Computed values

* TaPt2 (Cmcm): optPBE-vdW D(E) averaged from about 0.2 eV below to about 0.2 eV above E_F 0.410 states/eV per atom
* orthorhombic Pb3SiGe4 (Amm2): DFT-HSE06 D(E) averaged from about 0.2 eV below to about 0.2 eV above E_F 0.101 states/eV per atom, Hill-averaged shear modulus G_H 27.66 GPa, modulus of elasticity (Hill average) 69.70 GPa, Poisson's ratio (Voigt–Reuss–Hill average) 0.260, longitudinal sound speed in the polycrystalline material 3.553 km/s, speed of sound (shear waves, polycrystal) 2.023 km/s
* Ta3HfW2 (P4/mmm): DFT-PBEsol D(E) averaged from about 0.2 eV below to about 0.2 eV above E_F 1.006 states/eV per atom, Hill-averaged shear modulus G_H 68.38 GPa, modulus of elasticity (Hill average) 184.6 GPa, elastic tensor component C11 327.4 GPa, elastic tensor component C12 146.0 GPa, elastic tensor component C13 152.3 GPa
* monoclinic TiVTa2C4 (P2/m): r2SCAN+D3(BJ)+SOC D(E) averaged from about 0.2 eV below to about 0.2 eV above E_F 0.395 states/eV per atom
* monoclinic ordered In0.25Ga0.75P0.5Sb0.5 (Pm): PBEsol+D3(BJ) D(E) averaged from about 0.2 eV below to about 0.2 eV above E_F 0.043 states/eV per atom
* rock-salt ScS, -1.5% strain applied along the [001] axis: DFT-HSE06 D(E) averaged from about 0.2 eV below to about 0.2 eV above E_F 0.409 states/eV per atom, mean magnitude of the group velocity on the Fermi surface 9.301 10⁵ m/s, strain energy E_s 3.155 meV/atom, applied uniaxial stress (σ > 0 for tension) -4.009 GPa
* tetragonal SrCa2LaNi (P4/mmm), -2.25% (100) biaxial strain: DFT-r2SCAN D(E) averaged from about 0.2 eV below to about 0.2 eV above E_F 0.726 states/eV per atom, strain energy E_s 7.734 meV/atom, mean in-plane stress σ_∥ (positive = tensile) -1.571 GPa
* Ti3TaSn2 (P-3m1): DFT-PBEsol D(E) averaged from about 0.2 eV below to about 0.2 eV above E_F 0.748 states/eV per atom, Hill-averaged shear modulus G_H 56.01 GPa, modulus of elasticity (Hill average) 148.1 GPa, elastic tensor component C11 220.2 GPa, elastic tensor component C12 115.0 GPa, elastic tensor component C13 82.49 GPa
* orthorhombic NbW3CN3 (Pmm2): DFT-r2SCAN D(E) averaged from about 0.2 eV below to about 0.2 eV above E_F 0.381 states/eV per atom
* trigonal ordered ZrSSe0.5Te0.5 (P3m1), +1.5% (0001) biaxial strain: rVV10 D(E) averaged from about 0.2 eV below to about 0.2 eV above E_F 0.286 states/eV per atom, strain energy E_s 3.690 meV/atom, mean in-plane stress σ_∥ (positive = tensile) 1.486 GPa
* trigonal InSnSb (P3m1), -0.75% strain applied along the [0001] axis: HSEsol+SOC D(E) averaged from about 0.2 eV below to about 0.2 eV above E_F 0.303 states/eV per atom, strain energy E_s 0.259 meV/atom, applied uniaxial stress (σ > 0 for tension) -0.297 GPa
* MnFeB2 (Amm2), +4.5% biaxial strain in the (001) plane, other dimensions held: AM05 D(E) averaged from about 0.2 eV below to about 0.2 eV above E_F 0.583 states/eV per atom, mean magnitude of the group velocity on the Fermi surface 2.757 10⁵ m/s, spin polarization around the Fermi energy -39.54 %, maximum local spin moment 1.793 μ_B, strain energy E_s 61.68 meV/atom, mean in-plane stress σ_∥ (positive = tensile) 25.32 GPa